Within r²SCAN+rVV10, zinc blende GaN co-doped with 25% Ca and 25% Zr on the cation sites (0 GPa, Ga24Ca12Zr12N48 quasirandom supercell, single configuration) is found to have an average Bader charge of Ga of 1.59 e, an average Bader charge of Zr of 2.24 e, an average Bader charge of Ca of 1.44 e and an average Bader charge of N of -1.71 e. ZB GaN:Mg (Mg on 6.25% of cation sites, compensating V_N on 2.08% of N sites) (0 GPa, Ga45Mg3N47 quasirandom supercell, single configuration) was studied in r²SCAN+rVV10, where its average Bader charge of Ga equals 1.64 e, its average Bader charge of Mg equals 1.67 e and its average Bader charge of N equals -1.68 e. Within r²SCAN+rVV10, wurtzite GaN co-doped with Zn (12.5% of cation sites) and Si (12.5% of cation sites) (0 GPa, Ga36Zn6Si6N48 quasirandom supercell, single configuration) is found to have an average Bader charge of Ga of 1.67 e, an average Bader charge of Si of 3.14 e, an average Bader charge of Zn of 1.12 e and an average Bader charge of N of -1.78 e. Within r²SCAN+rVV10, layered hexagonal phase of Ga0.75Sc0.25N with a boron cation fraction of 16.7%, constrained to stay flat (0 GPa, Ga28Sc12B8N48 quasirandom supercell, single configuration) is found to have an average Bader charge of Ga of 1.66 e, an average Bader charge of B of 2.24 e, an average Bader charge of Sc of 1.90 e and an average Bader charge of N of -1.82 e. wurtzite GaN with Ca on 8.33% of the cation sites and Zr on 8.33% of the cation sites ((0001) film at -2% biaxial strain, one quasi-random Ga40Ca4Zr4N48 cell) was studied in r²SCAN+rVV10, where its average Bader charge of Ga equals 1.65 e, its average Bader charge of Ca equals 1.45 e, its average Bader charge of Zr equals 2.30 e and its average Bader charge of N equals -1.69 e. Within r²SCAN+rVV10, tetragonal (P42/nmc) Hf0.5Zr0.5O2 with Ga on 6.25% of the cation sites and compensating vacancies on 1.56% of the O sites (clamped to the polar phase's (111) plane at 0% biaxial strain, in its own lowest orientation, one quasi-random Hf15Zr15Ga2O63 cell) (remark: the tetragonal cell is distorted, and is tetragonal only on average) is found to have an average Bader charge of Ga of 1.99 e, an average Bader charge of Hf of 2.73 e, an average Bader charge of Zr of 2.69 e and an average Bader charge of O of -1.35 e. rocksalt-structured Ga0.75Sc0.25N with substitutional In at a cation fraction of 16.7% (0 GPa, Ga28Sc12In8N48 quasirandom supercell, single configuration) was studied in r²SCAN+rVV10, where its average Bader charge of Ga equals 1.70 e, its average Bader charge of Sc equals 1.93 e, its average Bader charge of In equals 1.68 e and its average Bader charge of N equals -1.75 e. Within r²SCAN+rVV10, Sc-doped wurtzite GaN with Sc on 50% of cation sites ((0001) film, εxx = εyy = 0%, single SQS cell (Ga24Sc24N48)) is found to have an average Bader charge of Ga of 1.64 e, an average Bader charge of Sc of 1.89 e and an average Bader charge of N of -1.76 e.